First-principles data

We ran PET-MAD-S 1.6 (machine-learned potential) on KLaI4 [#123] and found that its lowest Γ-point phonon frequency excluding acoustic modes (imaginary reported as negative) is 26.30 1/cm. When CsBH2F2 [#115] (Pmm2-ordered, unlike-pair fraction 0%) is calculated with optB88-vdW (remark: doubtful: it includes the strain energy of another functional's geometry), the total-energy difference E − E(ordered Imm2) is -52.39 meV/atom. We ran PBEsol on Fe3Pt2 [#164] (remark: doubtful) and found that its MCA energy (positive for easy-axis anisotropy) is -0.169 meV/atom and its magnetocrystalline anisotropy energy density (positive for an easy axis) is -1.796 MJ/m³. We ran r2SCAN on Cu2ZnPbS4 [#111] and found that its V/N is 20.6 Å^3/atom. We ran PBEsol on Sr2HfPtO6 [#225] (under an applied pressure of 10 GPa) and found that its calculated energy band gap is 2.24 eV. We ran rMS-RPBEl on C2H2Cl4 [P21/c] (remark: doubtful: it includes the strain energy of another functional's geometry) and found that its E_form is -0.15 eV atom⁻¹. When MgHgSe2 [Pm] is calculated with r2SCAN, the V/N is 27.8 Å^3/atom. We ran PBEsol on Cd7HgS7Se [#160] and found that its calculated energy band gap is 0.15 eV. When In2AlGaSe6 [P1] (+0.75% uniaxial strain along [001]) is calculated with r2SCAN (remark: doubtful), the directionally averaged hole effective mass (harmonic mean) is 0.462 m_e. We ran PET-OMat-S (machine-learned potential) on MnFePtNi5 [#123] and found that its E_form is -0.15 eV atom⁻¹. When AgCuAl2S4 [#121] (biaxially strained by +1.5% in the (001) plane) is calculated with HSE06, the V/N is 20.1 Å^3/atom. We ran r2SCAN on Ca2N2S [#15] (under an applied pressure of 4 GPa) and found that its V/N is 16.5 Å^3/atom. When Li2CuSbS4 [#7] (biaxially strained by -1% in the (001) plane) is calculated with r2SCAN, the V/N is 20.8 Å^3/atom. When Ba3Fe2O5 [#71] is calculated with r2SCAN, the density of states within about 0.2 eV of the Fermi energy is 0.183 states/eV per atom, the spin polarisation near the Fermi level is -21.21 % and the maximum local spin moment is 3.485 μB. In the lab, unstrained SnSe (Pnma) shows a refractive index of 3.8 (at 589 nm). We ran GAM on alpha-SnSe [#62] (shear strain of +1.2% between the [100] and [010] directions) and found that its onset energy of strong light absorption (abs. coeff. 10/μm) is 1.465 eV, its reflectivity at 589 nm is 49.65 %, its index of refraction n for 589 nm light is 4.748, its imaginary part of the refractive index at 589 nm is 2.163, its index of refraction n for 193 nm light is 0.875 and its imaginary part of the refractive index at 193 nm is 2.023. When CdSn4Se5 [#87] (biaxially strained by -0.75% in the (001) plane) is calculated with PBEsol, the a is 9.225 Å, the lattice constant c is 5.919 Å, the volumetric mass density is 6.475 g/cm3, the average nearest-neighbor distance ⟨d_NN⟩ is 2.854 Å, the shortest bond length from Sn to its first coordination sphere is 2.899 Å and the distance from Sn to its farthest first-shell neighbor is 3.046 Å. When Rb2NaP [P63/mmc] is calculated with B1WC, the V/N is 32.9 Å^3/atom. When a freestanding sheet of CrOCl (+1% in-plane uniaxial strain perpendicular to the shortest lattice vector, other dimensions fixed) is calculated with r2SCAN, the ionization energy is 6.58 eV. When Ni3Sb2 [#72] (with the lattice vectors of Pd3Sb2) is calculated with HSE06, the density of states within about 0.2 eV of the Fermi energy is 0.396 states/eV per atom. When In2O6BrCl [R3m] is calculated with LDA, the calculated energy band gap is 3.03 eV. We ran MACE-MPA-0 (machine-learned potential) on Sr4ZnSi3 [#25] and found that its E_form is -0.39 eV atom⁻¹. When Pb2HfZrO6 [Fm-3m] is calculated with HSE06, the calculated energy band gap is 3.49 eV. We ran rVV10 on Pb2CdZnO2S2 [#156] and found that its calculated energy band gap is 1.76 eV. We ran PBEsol+D3(BJ) on C6H20Cl2N2O10 [C2/c] (at 6 GPa) and found that its calculated energy band gap is 5.97 eV. When Ti8C2N3 [C2/m] is calculated with PBEsol, the V/N is 11.6 Å^3/atom. When Fe4Sb4Se3S [P1] is calculated with PBEsol, the calculated energy band gap is 0.50 eV. When Nb2CoAl4 [#8] (ferromagnetic (110) sheets with alternating magnetization) is calculated with HSE06, the total magnetic moment per atom is 0.00 μB/atom. When SO2 [Aea2] (-0.8% uniaxial strain along [100]) is calculated with B1WC, the calculated energy band gap is 4.42 eV. When BaSrSnO4 [Cmcm] is calculated with HLE16, the CBM effective mass is 0.51 m_e. When SrAlGeH [#156] (biaxially strained by +1% in the (10-10) plane) is calculated with r2SCAN, the calculated energy band gap is 0.96 eV. We ran PET-OMat-S (machine-learned potential) on Co4NiCu3 [#166] (biaxially strained by +0.5% in the (10-10) plane) and found that its V/N is 11.2 Å^3/atom. When Nb2Re2Se5Te3 [#156] is calculated with GAM (remark: doubtful: it includes the strain energy of another functional's geometry), the E_form is 0.04 eV atom⁻¹.